Crystal & Symmetry & System & Functional & Remark & Result \\
\hline
the gas-phase reaction SnF4 + H2O → SnF3(OH) + HF & - & - & transition-state theory on r2SCAN-D4//PBE0-D3(BJ) & not checked against measurements; the saddle lies below the separated products; the reactants first form a complex; the barrier from the reactants' complex may be much higher & log10 of the rate per molecule in s⁻¹ under 100 Pa of the co-reactant (200 °C) 4.9; log10 of the rate per molecule in s⁻¹ under 100 Pa of the co-reactant (300 °C) 4.6; log10 of the rate per molecule in s⁻¹ under 100 Pa of the co-reactant (400 °C) 4.4 \\
a-SiO2 (4.1 OH/nm²) & - & reaction O-H* + Ru(EtCp)(dmpd) → O-Ru(EtCp)* + Hdmpd (Ru(EtCp)(dmpd) = (2,4-dimethylpentadienyl)(ethylcyclopentadienyl)ruthenium) at a full inhibitor layer of bis(dimethylamino)dimethylsilane (bound by SiMe2(NMe2)2 + H* → SiC4H12N* + C2H7N; 2.1 per nm²), less one molecule per cell,, 1.45 nm² cell, gas at 10 Pa & transition-state theory on ωB97M-V//r2SCAN+rVV10 & not checked against measurements; one patch of a glass that a learned potential made; the reference layer relaxed to a lower form; the slab has a lower form; with estimated vibrations & Arrhenius activation energy of desorption of the gaseous product (250 °C) 0.76 eV; log10 of the rate constant of desorption of the gaseous product in s⁻¹ (250 °C) 12.3 \\
aqueous-phase [Zn(C2H8N2)2(H2O)2]2+ & - & octahedral, singlet, ligand bound by 4 amine N; ligand, in any protonation state: ethylenediamine & ωB97M-V/SMD//B3LYP-D4 with no outer waters & - & intrinsic atomic orbital charge on Zn 1.51 e; mean intrinsic atomic orbital charge per ethylenediamine ligand 0.19 e; mean intrinsic atomic orbital charge per water ligand 0.05 e; intrinsic atomic orbital charge on the most positive H 0.425 e \\
5-atom Cu cluster on β-Si3N4(0001) with 6.0 Si-H and 6.0 NH per nm² & - & unreacted with the surface & r2SCAN+rVV10 & this method missed its lab check; rests on an intact structure that is metastable against reacting with the surface; the flat form may be barely stable, or a saddle; the flat form isn't level & energy of the heaped or upright form less the flat-lying form -0.65 eV \\
the aqueous oxidation of the Si-Si bond of Si(OH)F-Si on an edge of a ten-atom cage cut from silicon and capped with H, as on a (100) face (a cluster model of silicon) by peracetic acid & - & 3 further explicit waters, etchant at 1 mol/L, multistep oxidation & LC-ωPBE-D3(BJ)/SMD//B3LYP-D4 & this method missed its lab check & Gibbs energy of the reactant complex relative to the separated reactants (25 °C) 15.8 kJ/mol; Gibbs energy of the first transition state relative to the separated reactants (Si-O forms and H transfer, 25 °C) 46.6 kJ/mol; Gibbs energy of the intermediate relative to the separated reactants (adduct, 25 °C) 39.3 kJ/mol; Gibbs energy of the second transition state relative to the separated reactants (Si-O forms, Si-Si breaks, O-O breaks and H transfer, 25 °C) 84.6 kJ/mol; Gibbs energy of the product complex relative to the separated reactants (25 °C) -496.9 kJ/mol \\
D022 HfGa3 & I4/mmm & - & LAK & not checked against measurements & Fermi surface area summed over both spins 20.3 Å⁻²; mean Fermi velocity 9.78 ×10⁵ m/s; density of states at the Fermi level 0.229 states/(eV atom) \\
O vacancy with added H near the amorphous SiO2/amorphous InGaZnO4 interface & - & 2.2 Å into the amorphous InGaZnO4 from interface 2 & r²SCAN & one site in one model; the passivant doesn't stay bonded at the defect; this method missed its lab check & O-H bond length (charge state +3) 0.985 Å; harmonic O-H stretch wavenumber (charge state +3) 3339 cm-1; anharmonic O-H stretch wavenumber (charge state +3) 3043 cm-1; harmonic O-D stretch wavenumber (charge state +3) 2431 cm-1; anharmonic O-D stretch wavenumber (charge state +3) 2275 cm-1 \\
clean Cu(111) vs. amorphous SiO2 with 4.1 OH/nm² & - & initial uptake of bis(tert-butylimido)bis(dimethylamido)molybdenum with no inhibitor, precursor at 10 Pa & transition-state theory on r2SCAN+rVV10 (no better than guessing on published processes) & this method missed its lab check on sticking probabilities; first steps on ideal surfaces, not a film's selectivity; one patch of a glass that a learned potential made; the limits are for a further step that takes 1 s or no time; the slab has a lower form; this approach missed its lab check on selectivity; uptake on SiO2 may be too high & lower limit of log10 of the uptake rate on Cu(111) over that on SiO2 (350 °C) -2.0; upper limit of log10 of the uptake rate on Cu(111) over that on SiO2 (350 °C) -0.3 \\
neutral B atom interacting with a neutral Tc atom in vacuum & - & lowest electronic state found, relative to the separate atoms & scalar-relativistic r2SCAN & not checked against measurements; r2SCAN's free Tc atom has a configuration that isn't the lowest in CCSD(T) & interaction energy (1.3 Å apart) 2.041 eV; interaction energy (1.4 Å apart) -1.081 eV; interaction energy (1.5 Å apart) -2.872 eV \\
amorphous InGaZnO4 (cooled at 3 K/ps) & - & O atom (bonded to 2 In and 1 Ga; to 2 In, 1 Ga and 1 Zn without the defect; 3.49 Å from the defect) at interstitial H (charge -1; as a hydroxyl; nearest metals Ga at 2.6 Å, Ga at 2.6 Å, Zn at 3.1 Å, Zn at 3.1 Å and Zn at 3.2 Å) & HSE06 on r2SCAN geometries & such values missed their lab check; a learned potential made the glass; metals trap two of the electrons, and in HSE06 such forms are almost never as stable as charge +1; includes a lasting rearrangement of the glass & quadrupole coupling C_Q of ¹⁷O 2.56 MHz \\
amorphous In-Ga-Zn oxide (In:Ga:Zn = 3:1:2) & - & O atom (bonded to 3 In and 1 Zn; to 2 In and 2 Zn without the defect; 3.19 Å from the defect) at interstitial H (charge -1; as a hydroxyl; nearest metals Zn at 2.4 Å, Zn at 2.4 Å, In at 2.6 Å, In at 2.7 Å and In at 2.9 Å) & r²SCAN & such values missed their lab check; a learned potential made the glass; the structure isn't a minimum in HSE06; it may ionize in a larger cell; metals trap two of the electrons, and in HSE06 such forms are almost never as stable as charge +1; includes a lasting rearrangement of the glass & quadrupole coupling C_Q of ¹⁷O 2.24 MHz; field-gradient asymmetry η 0.48 \\
hydrogen-covered AlN(000-1) & - & reaction H(g) + H* → H2(g) (abstraction by a radical) at a surface N atom, H on three top atoms in four, 1.00 nm² cell & RPBE//r2SCAN+rVV10 & not checked against measurements & adsorption energy before reaction (negative if bound) 0.06 eV; reaction energy (from the separated reactants to the separated products) -0.05 eV; reaction energy (from the separated reactants to the adsorbed products, before desorption) -0.02 eV; desorption energy of the gaseous product -0.03 eV \\
the reaction Ru(C2H5)Cp(CO)2* + O* → Ru(CH3CH)Cp(CO)2* + OH* on Ru(10-15) & - & - & harmonic transition-state theory on optB88-vdW//rev-vdW-DF2 & the same calculation in rev-vdW-DF2 missed its lab check on barriers & log10 of the forward rate constant in s⁻¹ (200 °C, per site at unit coverages) -11.8; log10 of the forward rate constant in s⁻¹ (300 °C, per site at unit coverages) -7.4; log10 of the forward rate constant in s⁻¹ (400 °C, per site at unit coverages) -4.3; log10 of the backward rate constant in s⁻¹ (300 °C, per site at unit coverages) -10.2 \\
Nb1 Ni1 Te5 & Cmcm & r2SCAN structure, axes a < b < c & r2SCAN + spin-orbit coupling & without dispersion, so weakly bound layers or chains may lie too far apart & ballistic conductance per area (across the (001) plane) 0.167 ×10¹⁵ S/m²; ballistic conductance per area (across the (100) plane) 0.272 ×10¹⁵ S/m²; ballistic conductance per area (across the (010) plane) 0.0616 ×10¹⁵ S/m²; ballistic conductance per area (across the (110) plane) 0.264 ×10¹⁵ S/m²; ballistic conductance per area (across the (101) plane) 0.269 ×10¹⁵ S/m²; ballistic conductance per area (across the (011) plane) 0.125 ×10¹⁵ S/m² \\
AlH(N(CH3)2)2 adsorbed on Al-terminated Al3Ta(110) & - & - & optB88-vdW//rev-vdW-DF2 & the same calculation in rev-vdW-DF2 missed its lab check & adsorption energy (negative if bound) -3.01 eV; formation energy (against Al(s), CH4(g), NH3(g) and H2(g)) 0.37 eV \\
substitutional N at the O site in a-InGaZnO with In:Ga:Zn = 2:1:3 & - & at an O site originally bonded to Zn at 1.94 Å, Zn at 1.97 Å, In at 2.12 Å, In at 2.27 Å & r²SCAN & a learned potential made the glass; not checked against measurements, and a related check on crystals missed; the RPA puts such levels lower in energy; one site in one model & transition level below conduction band (+1/-1) 0.66 eV \\
amorphous indium gallium zinc oxide with an atomic ratio of In:Ga:Zn = 2:1:2 & - & O atom (bonded to 1 In, 2 Ga and 1 Zn; to 1 In and 2 Ga without the defect; 2.48 Å from the defect) at interstitial H (charge -1; as H on metal; nearest metals Ga at 1.6 Å, Ga at 2.1 Å, Zn at 2.9 Å, Ga at 3.2 Å and Ga at 3.2 Å) & r²SCAN & not checked against measurements; a learned potential made the glass; usually not the lowest form at this charge; without the cell's charged background, about 0.2 eV higher per unit of positive charge; with the core hole its sign may differ & initial-state O 1s binding-energy shift (relative to its element's mean in the defect-free film) 0.31 eV; initial-state O 1s binding-energy shift (relative to the same atom without the defect) 0.02 eV \\
the gas-phase dissociative ionization e⁻ + SnMe2(OH) → SnMe(OH)⁺ + CH3 + 2 e⁻ & - & - & r2SCAN-D4//ωB97X-D3(BJ) & not checked against measurements & thermochemical threshold energy at 0 K 9.27 eV \\
gaseous AlH2F & - & name: fluorodihydridoaluminium & ωB97M-V//ωB97X-D3(BJ) & - & Al 3p share of the extra electron's orbital in the relaxed anion 66 %; Al 3s share of the extra electron's orbital in the relaxed anion 16 %; H 1s share of the extra electron's orbital in the relaxed anion 7 %; share of the extra electron's orbital in the relaxed anion that lies outside the free atoms' occupied shells 7 %; root-mean-square radius of the extra electron's orbital in the relaxed anion 2.2 Å \\
gaseous BiPh2⁺ & - & cation of: diphenylbismuth & ωB97M-V//ωB97X-D3(BJ) & - & ground-state spin multiplicity 1 \\
N_i (intralayer) in free-standing monolayer 1T-SnSe2 & - & - & r2SCAN+rVV10 & the same atoms are lower as another defect; not checked against measurements & formation energy when neutral (from N2 gas) 2.28 eV \\
clean TiN(100) & - & reaction Mo(PhEt)2 → C16H19Mo* + H* (by C-H scission, on the surface's metal atoms; Mo(PhEt)2 = bis(ethylbenzene)molybdenum) at a full inhibitor layer of butylphosphonic acid (bound by BuPO3H2 → PC4H10O3* + ½ H2; 5.6 per nm²), less one molecule per cell,, 1.78 nm² cell, gas at 10 Pa & transition-state theory on rev-vdW-DF2//r2SCAN+rVV10 & not checked against measurements; from a constrained structure, not a true saddle; its electronic state is in doubt; the final products' energy is unknown; with estimated vibrations & log10 of the net rate per site in s⁻¹, ignoring competing reactions (150 °C) -38.6; log10 of the net rate per site in s⁻¹, ignoring competing reactions (250 °C) -31.6; log10 of the net rate per site in s⁻¹, ignoring competing reactions (350 °C) -26.8 \\
gas-phase reaction SiH3(hmds) → SiH2 + SiMe3(NHSiMe3) & - & hmds: bis(trimethylsilyl)amido & r2SCAN-D4//PBE0-D3(BJ) & not checked against measurements & reaction enthalpy at 298 K 295.3 kJ/mol \\
YAG (Y3Al5O12) & Ia-3d & La on Y's site & r2SCAN with HSE06 band edges & a charge may not be stable; the carriers may be the host's own & lowest stable charge -1 e \\